Computed values

Ba3MgRhO6 in No. 167 by HSE06 -> calculated E_gap 1.58 eV